{"compound": "HgMgS2(1 1 0) surface", "space_group": "P4/mmm, #123", "system": "5.3 Å thick", "method": "PET-OMat-S (machine-learned potential)", "surface energy [J/m²]": 0.22}
{"compound": "TaNb2Ru9(0001) surface", "space_group": "P-3m1, #164", "system": "13.3 Å thick", "method": "SevenNet-0 (machine-learned potential)", "surface energy [J/m²]": 2.06}
{"compound": "hcp cadmium(0001) surface", "system": "15.9 Å thick", "method": "PBEsol", "surface energy [J/m²]": 0.35, "experiment": "Cd (phase not stated): mean surface energy 0.67 J/m² (573 K)"}
{"compound": "nickel(1 1 1) surface", "system": "9.9 Å thick", "method": "EAM (force field)", "surface energy [J/m²]": 1.44, "experiment": "Ni (Fm-3m): mean surface energy 1.94 J/m² (at melting point, in vacuum, zero creep)"}
{"compound": "Si2CGe", "space_group": "R3m", "system": "(11-20) surface, 6.9 Å film", "method": "PBE", "surface energy [J/m²]": 0.53}
{"compound": "RuNi(1 1 0) surface", "space_group": "P4/mmm, #123", "system": "5.4 Å thick", "method": "LDA", "remark": "doubtful: it includes the strain energy of another functional's geometry", "surface energy [J/m²]": 3.14}
{"compound": "Hf4TiN5(1 1 0) surface", "space_group": "I4/mmm, #139", "system": "6.7 Å thick", "method": "PBEsol", "surface energy [J/m²]": 1.62}
{"compound": "rutile tin dioxide(1 0 0) surface", "system": "4.8 Å thick", "method": "revPBE", "remark": "doubtful: it includes the strain energy of another functional's geometry", "surface energy [J/m²]": 0.87}
{"compound": "CoNiSi2(1 1 0) surface", "space_group": "Pmm2, #25", "system": "8.7 Å thick", "method": "r2SCAN", "remark": "doubtful: it includes the strain energy of another functional's geometry", "surface energy [J/m²]": 1.46}
{"compound": "Cd2ZnS3(1 0 0) surface", "space_group": "C2, #5", "system": "18.0 Å thick", "method": "PBE", "remark": "doubtful: it includes the strain energy of another functional's geometry", "surface energy [J/m²]": 0.43}
{"compound": "In3GaP4(11-20) surface", "space_group": "R3m, #160", "system": "6.1 Å thick", "method": "PBE+D3", "remark": "doubtful: it includes the strain energy of another functional's geometry", "surface energy [J/m²]": 0.82}
{"compound": "CoNiGeSi(1 0 0) surface", "space_group": "P21, #4", "system": "13.7 Å thick", "method": "PBE", "surface energy [J/m²]": 0.85}
{"compound": "orthorhombic lanthanum tantalate(0 1 0) surface", "system": "15.0 Å thick", "method": "PBE", "surface energy [J/m²]": 0.67}
{"compound": "fluorite-type CoSi2", "space_group": "Fm-3m", "system": "(111) surface, 12.2 Å film", "method": "MACE-MPA-0 (machine-learned potential)", "surface energy [J/m²]": 1.51}
{"compound": "FeTaN2(11-20) surface", "space_group": "P-6m2, #187", "system": "4.4 Å thick", "method": "MACE-MPA-0 (machine-learned potential)", "surface energy [J/m²]": 1.57}
{"compound": "GaAl2P3(11-20) surface", "space_group": "P3m1, #156", "system": "3.9 Å thick", "method": "AM05", "remark": "doubtful: it includes the strain energy of another functional's geometry", "surface energy [J/m²]": 0.75}